Simulation summary

At the r²SCAN+rVV10 level, R-3 MgTiO3(10-14) on C2/c Al2Ge2O7(100) shows an ideal work of separation (W_sep) of 1.29 J m-2, a shortest interfacial contact distance of 1.75 angstrom and a dipole potential step across the interface of -1.82 eV.

According to r²SCAN+rVV10, Mn₂Au (110) [I4/mmm] on Ni (111) [Fm3̄m] has an ideal work of separation (W_sep) of 3.53 J m-2, a shortest interfacial contact distance of 2.35 angstrom and a work function difference (Mn₂Au minus Ni) of -0.447 eV.

At the r²SCAN+rVV10 level, AgAlSe₂ (101) [I4̄2d] on LaOF (101) [P4/nmm], lattice match 2 shows an ideal work of separation (W_sep) of 0.731 J m-2, a shortest interfacial contact distance of 1.72 angstrom and a dipole potential step across the interface of 1.02 eV.

At the r²SCAN+rVV10 level, ZrSi₂ (010) [Cmcm] on Bi (011̄2) [R3̄m] shows an ideal work of separation (W_sep) of 1.72 J m-2, a shortest interfacial contact distance of 2.80 angstrom and a work function difference (ZrSi₂ minus Bi) of 0.167 eV.

According to r²SCAN+rVV10, Ta (110) bonded to HfC (001) has a separation work of 3.43 J m-2, an interfacial work of adhesion (bounded above by 2γ of the metal) of 3.43 J m-2, a contact angle θ of 78.5 degrees and a film–substrate separation of 1.83 angstrom.

At the r²SCAN+rVV10 level, CeO₂ (111) [Fm3̄m] on Li₂O (111) [Fm3̄m] shows an ideal work of separation (W_sep) of 0.436 J m-2, a shortest interfacial contact distance of 2.15 angstrom and a dipole potential step across the interface of 0.654 eV.

According to r²SCAN+rVV10, Pd₇Se₂ (100) [P2₁/c] on PtCoO₂ (0001) [R3̄m] has an ideal work of separation (W_sep) of 3.89 J m-2, a shortest interfacial contact distance of 2.36 angstrom and a work function difference (Pd₇Se₂ minus PtCoO₂) of -0.104 eV.

According to r²SCAN+rVV10, Zr₃O (112̄3) [R3̄c] on GaSb (100) [F4̄3m] (remark: this method failed a lab check: work of separation) has an ideal work of separation (W_sep) of 2.55 J m-2.

According to r²SCAN+rVV10, Li₂PdO₂ (001) [Immm] on As₂Te₃ (100) [C2/m] has an ideal work of separation (W_sep) of 0.259 J m-2, a shortest interfacial contact distance of 2.75 angstrom and a dipole potential step across the interface of -0.263 eV.

According to r²SCAN+rVV10, ZrSi₂ (001) [Cmcm] on Gd₃BiO₃ (201̄) [C2/m] (remark: this method failed a lab check: work of separation) has an ideal work of separation (W_sep) of 1.67 J m-2.

According to r²SCAN+rVV10, ZrTe (112̄0) [P6̄m2] on WSi₂ (001) [I4/mmm], lattice match 4 has an ideal work of separation (W_sep) of 2.26 J m-2, a shortest interfacial contact distance of 2.51 angstrom and a work function difference (ZrTe minus WSi₂) of -0.942 eV.

According to r²SCAN+rVV10, CuGaSe₂ (101) [I4̄2d] on La₂SiO₅ (100) [P2₁/c] has an ideal work of separation (W_sep) of 0.627 J m-2, a shortest interfacial contact distance of 1.94 angstrom and a dipole potential step across the interface of 1.37 eV.

According to r²SCAN+rVV10, LaInO₃ (100) [Pnma] on Ba₂MgWO₆ (110) [Fm3̄m] has an ideal work of separation (W_sep) of 1.41 J m-2, a shortest interfacial contact distance of 2.33 angstrom and a dipole potential step across the interface of -0.180 eV.

According to r²SCAN+rVV10, NaBr (100) [Fm3̄m] on AuI (001) [P4₂/ncm] has an ideal work of separation (W_sep) of 0.179 J m-2, a shortest interfacial contact distance of 3.91 angstrom and a dipole potential step across the interface of 0.0611 eV.

According to r²SCAN+rVV10, ZrB₂ (112̄0) [P6/mmm] on Ta₃N₅ (110) [Cmcm] (remark: this method failed a lab check: work of separation) has an ideal work of separation (W_sep) of 3.70 J m-2.

At the r²SCAN+rVV10 level, Ni (100) [Fm3̄m] on Ca₂Si (001) [Pnma] (remark: this method failed a lab check: work of separation) shows an ideal work of separation (W_sep) of 2.72 J m-2.

At the r²SCAN+rVV10 level, P63/mmc CuAlO2(10-10) on Fm-3m Xe(111) shows an ideal work of separation (W_sep) of 0.192 J m-2, a shortest interfacial contact distance of 3.35 angstrom and a dipole potential step across the interface of 0.264 eV.

At the r²SCAN+rVV10 level, YP (100) [Fm3̄m] on SrO (100) [Fm3̄m] (remark: this method failed a lab check: work of separation) shows an ideal work of separation (W_sep) of 0.620 J m-2.

At the r²SCAN+rVV10 level, Pm-3m CoGa(111) on P42/nmc ZrO2(100) (remark: this method failed a lab check: work of separation) shows an ideal work of separation (W_sep) of 2.07 J m-2.

At the r²SCAN+rVV10 level, ZnGa₂Se₄ (100) [I4̄] on BaTiO₃ (100) [P4mm] shows an ideal work of separation (W_sep) of 0.286 J m-2, a shortest interfacial contact distance of 2.82 angstrom and a dipole potential step across the interface of -0.642 eV.

At the r²SCAN+rVV10 level, Pbca ZnAs(001) on Cmc21 Gd3GaO6(110) shows an ideal work of separation (W_sep) of 1.24 J m-2, a shortest interfacial contact distance of 1.99 angstrom and a dipole potential step across the interface of 1.30 eV.

At the r²SCAN+rVV10 level, Im-3m Ta(110) on Pna21 ZnCl2(110), fit 3 (remark: this method failed a lab check: work of separation) shows an ideal work of separation (W_sep) of 1.60 J m-2.

According to r²SCAN+rVV10, TaNi₃ (010) [Pmmn] on Ti₂C (100) [Fd3̄m] has an ideal work of separation (W_sep) of 5.12 J m-2, a shortest interfacial contact distance of 1.87 angstrom and a work function difference (TaNi₃ minus Ti₂C) of 0.904 eV.

According to r²SCAN+rVV10, W (110) [Im3̄m] on BP (110) [F4̄3m] (remark: this method failed a lab check: work of separation) has an ideal work of separation (W_sep) of 3.89 J m-2.